| Compound | System | Functional | Remark | Result |
|---|---|---|---|---|
| α-SiO₂ (cristobalite) (101) with 4.9 surface Si-H per nm² | etch step (*O)3SiH + HF(g) + H2O(g) → (*O)2SiHF + *OH + H2O(g) (HF breaking the Si-O back bond, with H2O as the proton's relay), supercell cross-section 1.63 nm² | r2SCAN+rVV10 | charges from the smooth valence density | partial charge (Bader) on the reacting silicon at the transition state 3.13 e; partial charge (Bader) on the reacting fluorine at the transition state -0.85 e |
| β-Si₃N₄(0001) with 6.0 × 10¹⁴ F/cm² and 6.0 × 10¹⁴ NH/cm² | etch step (*N)2SiF2 + CH3F(g) → (*N)SiF3 + *N(CH3) (CH3F breaking the Si-N back bond; once the site has reacted with 1 HF; the site also has a dative bond to *NH2), supercell cross-section 1.50 nm² | r2SCAN+rVV10 | charges from the smooth valence density | partial charge (Bader) on the reacting silicon at the transition state 3.22 e; partial charge (Bader) on the reacting nitrogen at the transition state -2.08 e; partial charge (Bader) on the reacting carbon at the transition state 0.04 e; partial charge (Bader) on the reacting fluorine at the transition state -0.76 e |